Within WC, Sr3O2Te in P-3m1 is found to have an atomic volume of 22.2 Å3/atom.
Within PBEsol, intermetallic AuAg2In3 in Fmm2, #42 is found to have an a of 5.471 Å, a length of lattice vector b of 9.626 Å, a lattice constant c of 9.401 Å, a D_calc of 10.16 g/cc and a mean nearest-neighbour distance of 2.821 Å.
zinc blende AlSb (-1% axial strain in the [111] direction) was studied in PET-MAD-S 1.6 (machine-learned potential), where its E_strain equals 0.597 meV per atom and its longitudinal stress in uniaxial tension (+) or compression (−) equals -0.749 GPa.
Within SCAN, VFeP (vanadium iron phosphide) in F-43m, #216 is found to have an average electron effective mass of 0.47 m_e.
Sr2MnFeO6 (strontium manganese iron oxide) in P4/mmm, #123 ((100) plane strained biaxially by +0.8%) was studied in MACE-MPA-0 (machine-learned potential), where its E_strain equals 1.269 meV per atom and its mean in-plane stress (negative in compression) equals 2.111 GPa.
wurtzite GaN in P63mc (on the lattice of AlN) was studied in MACE-MPA-0 (machine-learned potential), where its K0 equals 226 GPa. Experimentally, unstrained GaN (hexagonal, P63mc) has a bulk modulus of 188 GPa.
Within LAK, ordered BaTi0.5Zr0.5O3 in P4/mmm, #123 (+2% axial strain in the [100] direction) is found to have a hole conductivity effective mass (directional harmonic mean) of 1.396 m_e.
Within r2SCAN, KSnPBr2 in P-6m2, #187 (remark: doubtful) is found to have an average DOS within approximately ±0.2 eV of the Fermi level of 0.384 states/eV per atom.
ordered Sb2S1.5Se1.5 in Pm, #6 (+0.5% axial strain in the [010] direction) was studied in r2SCAN+D3(BJ), where its largest S–ligand distance in the first coordination shell equals 2.698 Å.
ordered Zr0.25Ti0.75N in Imma, #74 was studied in GFN1-xTB (tight binding), where its atomic volume equals 9.5 Å3/atom.
Within HSE06, ordered Sn0.25Si0.75O2 in C2, #5 is found to have a calculated Eg (direct) of 5.270 eV.
Within PBE+D3(BJ), ordered In0.25Ga0.75Se in P3m1, #156 (-2.4% axial strain in the [11-20] direction) (remark: without LO-TO splitting) is found to have a top zone-centre optical mode of 300 cm^-1.
Within PET-OMat-S (machine-learned potential), intermetallic Ti2CoCu in P4/mmm, #123 is found to have a VRH shear modulus G of 27.50 GPa, an E_VRH of 77.48 GPa, an elastic constant C11 of 159.5 GPa, an elastic constant C12 of 133.5 GPa, an elastic constant C13 of 130.4 GPa and an elastic constant C33 of 165.4 GPa.
Within r2SCAN, a 2D slab of TaSn3Se8 (tantalum tin selenide) is found to have a vacuum work function of 5.64 eV.
Within HSE06@PBE, ordered Mg2Ge0.5Si0.5O4 in P3m1, #156 is found to have a calculated Eg (direct) of 5.607 eV.
Within r2SCAN, NbZr3O8 in R-3m is found to have a calculated Eg of 0.00 eV.
Within r2SCAN, WMo2N3 (tungsten molybdenum nitride) in P-6m2, #187 ((11-20) plane strained biaxially by -1%) is found to have an a of 2.833 Å, a lattice constant c of 16.98 Å, a D_calc of 11.66 g/cc, a mean nearest-neighbour distance of 2.157 Å, a shortest Mo–X distance (X in the first shell) of 2.153 Å and a largest Mo–ligand distance in the first coordination shell of 2.189 Å.
ScBiAl2O6 (scandium bismuth aluminum oxide) in P4/mmm, #123 was studied in MACE-MPA-0 (machine-learned potential) (remark: without LO-TO splitting), where its top zone-centre optical mode equals 765 cm^-1.
Within PBEsol, HgGaSn2O6 (mercury gallium tin oxide) in R3, #146 ((0001) plane strained biaxially by +1%) is found to have an atomic volume of 12.5 Å3/atom.
cubic BaTiO3 (+1% axial strain in the [110] direction) was studied in rigid-ion Morse (force field), where its frequency of the lowest Γ-point optical mode (negative values denote imaginary frequencies) equals 187.5 cm^-1.
MgSnO2 (magnesium tin oxide) in P4mm, #99 was studied in MACE-MPA-0+D3(BJ) (machine-learned potential), where its atomic volume equals 16.8 Å3/atom.
Within PBEsol, Ga3AlP3As in R3m is found to have a formation energy of -0.41 eV atom⁻¹.
Within PBEsol, a sheet of HgNiCl4 is found to have an E_vac − E_CBM of 5.57 eV.
Within PBE+D3(BJ), ordered MoS1.5Se0.5 in Pmn21, #31 ((010) plane strained biaxially by +3%) is found to have a calculated Eg (direct) of 0.938 eV.